First-principles data

Crystal  System  Theory  Remark  Result
freestanding (100)-oriented rutile TiO2 (P42/mnm) film 6 cation layers thick  2×2 cell, with 5 HF taken up on each face per 54 Å² cell  LDA on r2SCAN+rVV10 geometries  not checked against measurements; some molecules are loosely bound and turn easily; sensitive to the arrangement of H  abs. face-to-face vacuum-level offset 0.01 eV
slab model of the tetragonal Hf0.5Zr0.5O2 (110) surface (P42/nmc, free-standing, 7 cation layers)  indexed on a 3.6 × 3.6 × 5.2 Å cell, Hf and Zr in alternate planes, bare  r2SCAN+rVV10  not checked against measurements; the film left that phase as it relaxed, and what it became depends on the search  abs. face-to-face vacuum-level offset 0.06 eV
free-standing (100) film of 6 cation layers cut from body-centred tetragonal (P42/mnm) AlN  indexed on a 5.3 × 5.3 × 3.1 Å cell, 2×1 cell, with 2 HF taken up on each face per 33 Å² cell  r2SCAN+rVV10  not checked against measurements; sensitive to the arrangement of H  abs. face-to-face vacuum-level offset 0.00 eV; shift in bulk-based ionization potential from the bare-slab value (averaged over both surfaces) 2.32 eV
slab model of the tetragonal HfO2 (110) surface (P42/nmc, free-standing, 6 cation layers)  indexed on a 3.6 × 3.6 × 5.2 Å cell, with 1 NH3 taken up on each face per 26 Å² cell  r2SCAN+rVV10  not checked against measurements; it may have no barrier to the lower form; sensitive to the arrangement of H; only metastable  abs. face-to-face vacuum-level offset 0.02 eV
slab model of the tetragonal ZrO2 (101) surface (P42/nmc, free-standing, 5 cation layers)  indexed on a 3.6 × 3.6 × 5.2 Å cell, with 4 × (O replaced by NH) on each face per 45 Å² cell  PBEsol on r2SCAN+rVV10 geometries  not checked against measurements; sensitive to the arrangement of H  abs. face-to-face vacuum-level offset 0.06 eV
a free-standing (11-20) film of 8 cation layers cut from hexagonal (P-3m1) La2O3  indexed on a 3.9 × 3.9 × 6.1 Å cell, with 4 H2O taken up on each face per 41 Å² cell  LDA on r2SCAN+rVV10 geometries  not checked against measurements; some molecules are loosely bound and turn easily; sensitive to the arrangement of H  abs. face-to-face vacuum-level offset 0.17 eV
free-standing (110) film of 10 cation layers cut from zinc blende (F-43m) ZnO  indexed on a 4.5 × 4.5 × 4.5 Å cell, 2×2 cell, with 6 H2O taken up on each face per 58 Å² cell  r2SCAN+rVV10  not checked against measurements; sensitive to the arrangement of H  abs. face-to-face vacuum-level offset 0.01 eV; shift in bulk-based ionization potential from the bare-slab value (averaged over both surfaces) -0.99 eV